Crystal	Symmetry	System	Method	Remark	Result
zinc-blende Ge0.5Si0.5	-	Ca_Ge center	r²SCAN with HSE06 band edges	not converged with the cell's size; unreliable, as a larger cell changes the relaxation energy greatly	mean phonon energy (hole capture at charge -2) 22 meV
amorphous In-Ga oxide (In:Ga = 2:1)	-	Ga atom (neighbours O at 1.84, 1.86, 1.88 and 2.19 Å; H at 2.05 Å; nearest metal Ga at 2.88 Å; 1.93 Å from the defect) at an O vacancy holding one H (charge 0; as H on metal; the missing O was bonded to 2 In and 2 Ga; nearest metals Ga at 1.9 Å, Ga at 2.1 Å, In at 2.2 Å, In at 2.6 Å and Ga at 3.4 Å)	HSE06 on r²SCAN geometries	a learned potential made the glass; it may ionize in a larger cell; this form is never the stable one in HSE06	net s spin on the atom (in its PAW sphere) 0.019 electrons; net p spin on the atom (in its PAW sphere) 0.022 electrons; net d spin on the atom (in its PAW sphere) 0.010 electrons
In-Ga-O in the amorphous phase (In:Ga at. ratio 1:5)	-	O atom (bonded to 1 In and 2 Ga; 3.98 Å from the defect) at an O vacancy (charge 0; the missing O was bonded to 1 In and 3 Ga; nearest metals Ga at 1.3 Å, In at 2.2 Å, Ga at 2.4 Å, Ga at 3.0 Å and In at 3.5 Å)	HSE06 on r²SCAN geometries	such values missed their lab check; a learned potential made the glass	quadrupole coupling C_Q of ¹⁷O 5.63 MHz
gas-phase oxidative addition MoCp2 + H2O → MoHCp2(OH)	-	-	PBE0-D3(BJ)//ωB97X-D3(BJ)	the same calculation in ωB97M-V missed its lab check on activation energies	activation enthalpy at 298 K (from separated reactants, singlet path) 50.2 kJ/mol
bare (0001) face of ruthenium	-	reaction [C2H4S2]H* + Ru(EtCp)2 → [C2H4S2]Ru(EtCp)* + EtCpH (Ru(EtCp)2 = bis(ethylcyclopentadienyl)ruthenium) at a full inhibitor layer of 1,2-ethanedithiol (bound by ethanedithiol → C2H5S2* + ½ H2; 3.2 per nm²), A = 1.57 nm² per cell	rev-vdW-DF2//r²SCAN+rVV10	not checked against measurements; other bonds change too	reaction energy (from the separated reactants to the separated products) -1.30 eV
HfReSi	P-62m, hexagonal	r2SCAN lattice parameters and atomic positions	HSE06 hybrid DFT	-	product ρλ of resistivity and mean free path (constant mean free path, along a) 58.9 ×10⁻¹⁶ Ω m²; product ρλ of resistivity and mean free path (constant mean free path, along c) 20.2 ×10⁻¹⁶ Ω m²; product ρλ of resistivity and mean free path (constant mean free path, from the conductivity's mean over directions) 35.9 ×10⁻¹⁶ Ω m²
copper (Cu)	Fm-3m, cubic	interstitial oxygen at an intrinsic stacking fault on the (111) plane	RPBE on r²SCAN geometries	not checked against measurements	segregation energy (on the lowest site in the fault, negative if bound) -0.221 eV
CH2CO adsorbed on Ni-terminated δ-Ni2Si(100) (axes b < a < c)	-	-	r²SCAN+rVV10//rev-vdW-DF2	the same calculation in rev-vdW-DF2 missed its lab check on binding energies	harmonic free energy of adsorption at 10 Pa (200 °C) -0.34 eV; harmonic free energy of adsorption at 10 Pa (300 °C) -0.08 eV; harmonic free energy of adsorption at 10 Pa (400 °C) 0.18 eV
Si(111), with one H on each top Si atom	-	ordered monolayer of the alkene C4H8 (Si-H* + R-CH=CH2 → Si-CH2CH2R*, R = ethyl), 3.91 molecules per nm², 2 per cell	optB88-vdW on rev-vdW-DF2 geometries	this kind of calculation missed its lab check; such changes were mostly too negative	change in work function on coating (the step in the vacuum level, with no band bending) -0.73 eV
a-InGaZnO (In:Ga:Zn = 1:4:1)	-	Ga atom (bonded to 5 O; to 4 O without the defect; 3.82 Å from the defect) at an O vacancy holding one H (charge -1; as H on metal; the missing O was bonded to 1 In and 2 Ga; nearest metals Ga at 1.4 Å, In at 1.9 Å, Ga at 2.1 Å, In at 3.4 Å and Ga at 3.5 Å)	LAK on r²SCAN geometries	such values missed their lab check; a learned potential made the glass; metals trap two of the electrons, and in HSE06 such forms are almost never as stable as charge +1; the sign means little, as η is near 1	quadrupole coupling C_Q of ⁷¹Ga -10.7 MHz
amorphous In-Ga-Zn oxide (In:Ga:Zn = 5:1:3)	-	O atom (bonded to 2 In and 1 Zn at 1.95 to 2.14 Å), defect-free, quenched sample 2	HSE06 on r²SCAN geometries	such values missed their lab check; a learned potential made the glass	quadrupole coupling C_Q of ¹⁷O 4.74 MHz
otherwise H-terminated Ge(110)	-	band of the antisymmetric deformation of SiH3 bonded to Ge (2 modes per cell) at the reacting site after the step SiH4(g) → SiH3* + H* (at two bonded surface atoms (bare Ge and bare Ge)), in-plane cell area of 1.4 nm²	rev-vdW-DF2	the product may have lower forms	harmonic wavenumber (intensity-weighted mean) 902 cm-1
ordered Hf0.5Zr0.5O2	Pc, monoclinic	(O_i + O_i) complex, polar orthorhombic phase, alternating Hf/Zr (001) layers, charge state 0, O site coordinated by 2 Zr (2.04–2.16 Å) and 1 Hf (2.13 Å)	r2SCAN meta-GGA	such values missed their lab check	initial-state O 1s binding-energy shift from the perfect crystal (one atom 4.7 Å from the defect's centre) 0.17 eV; initial-state O 1s binding-energy shift from the perfect crystal (one atom 5.7 Å from the defect's centre) 0.18 eV
nickel monosilicide (NiSi)	Pnma, orthorhombic	random distribution of P on the Si sublattice, concentration 24% on the silicon sublattice, 12.0 per 100 sites overall	r²SCAN on PBEsol geometries	-	rough share of the projected density of states at the Fermi level (on Ni) 79 %; rough share of the projected density of states at the Fermi level (on Si) 13 %; rough share of the projected density of states at the Fermi level (on P) 7 %
AlH(CH3)Cl(a) → Al(CH3)Cl(a) + H(a) on Al3Sc(111)-Al/Sc	-	-	RPBE//rev-vdW-DF2	-	activation barrier from the adsorbed reactant 0.02 eV; energy of the transition state relative to the gas-phase reactant -1.00 eV
formation of the SiHSiH⁺/H⁻ ion pair in electron collisions with free Si2H3 molecules	-	parent molecule: disilenyl radical	ωB97M-V//ωB97X-D3(BJ)	not checked against measurements	thermochemical threshold energy at 0 K 9.29 eV